Computed values

| Formula | Symmetry | Case | Method | Remark | Substitution energy [eV] |
|---|---|---|---|---|---|
| CuAl2O4 | Fddd | Ni substituting for Cu, 1 in 4 | DFT-PBEsol | - | -0.4 |
| TaSi3C4 | P3m1 | nitrogen substituting for carbon (site 3 of 4), 1 of 16 replaced | optB88-vdW | doubtful: it includes the strain energy of another functional's geometry | -1.1 |
| Ti6CSb | R-3 | lead substituting for antimony, 1 of 4 replaced | DFT-PBEsol | - | 1.2 |
| Co2ZrSi2 | I4/mmm | germanium substituting for silicon, 1 of 10 replaced | DFT-PBEsol | - | 0.8 |
| Ba2InGa3Ge4 | P-4m2 | Zn substituting for In, 1 in 4 | r2SCAN+rVV10 | doubtful | -0.3 |
| In2Al2As3Sb | P3m1 | Se substituting for Sb, 1 in 4 | r2SCAN+rVV10 | doubtful | -0.2 |
| MgSc2InN | P4/mmm | C substituting for N, 1 in 8 | DFT-PBEsol | - | 2.8 |
| Pd2Si | P31m | Ga substituting for Si (site 2 of 2), 1 in 9 | rMS-RPBEl | doubtful: it includes the strain energy of another functional's geometry | 0.1 |
| Hg3AsS4Br | P6_3mc | thallium substituting for mercury, 1 of 12 replaced | DFT (r2SCAN) | - | 0.4 |
| LaRh6Se8 | R-3 | boron substituting for selenium (3-fold site), 1 of 16 replaced | optB88-vdW | doubtful: it includes the strain energy of another functional's geometry | 1.7 |
| alpha-P3N5 | C2/c | selenium substituting for nitrogen (site 2 of 3), 1 of 20 replaced | r2SCAN+D3(BJ) | - | 5.0 |
| FeNbGe2 | P4/nmm | titanium substituting for niobium, 1 of 8 replaced | PET-OMat-S (machine-learned potential) | - | -0.5 |
| Ag2CdSnSSe3 | Cm | iodine substituting for selenium (site 2 of 2), 1 of 12 replaced | DFT-PBEsol | - | 0.3 |
| Ti2InN MAX phase | - | magnesium substituting for titanium, 1 of 16 replaced | SevenNet-0 (machine-learned potential) | - | 1.6 |
| CoNi3Cu4 | P-4m2 | platinum substituting for cobalt, 1 of 4 replaced | DFT (r2SCAN) | - | -0.5 |
| Mg2La3In | C2/m | mercury substituting for indium, 1 of 4 replaced | DFT (LDA) | doubtful: it includes the strain energy of another functional's geometry | 0.0 |
| ilmenite-type ZnTiO3 | - | molybdenum substituting for titanium, 1 of 8 replaced | r2SCAN+rVV10 | - | 4.9 |
| LaTi2O6 | I-42m | Sr substituting for La, 1 in 4 | vdW-DF-C09 | doubtful: it includes the strain energy of another functional's geometry | 2.7 |
| zinc-blende InAs | - | phosphorus substituting for indium, 1 of 16 replaced | DFT (LDA) | doubtful: it includes the strain energy of another functional's geometry | 2.1 |
| CrIrGa2 | Fm-3m | silicon substituting for gallium, 1 of 16 replaced | DFT (r2SCAN) | - | 0.3 |
| wurtzite-stannite Ag2ZnGeS4 | - | mercury substituting for zinc, 1 of 4 replaced | hybrid DFT (HSE06) | doubtful: it includes the strain energy of another functional's geometry | 1.4 |
| In5Al3As2Sb6 | Pm | tellurium substituting for antimony (site 1 of 6), 1 of 12 replaced | r2SCAN+D3(BJ) | doubtful: it includes the strain energy of another functional's geometry | 0.2 |
| ordered Ta0.5Nb0.5W | F-43m | titanium substituting for niobium, 1 of 8 replaced | hybrid DFT (HSE06) | - | 0.2 |
| K2Na2ThO4 | C2/m | Ba substituting for K, 1 in 6 | DFT-PBEsol | - | -1.0 |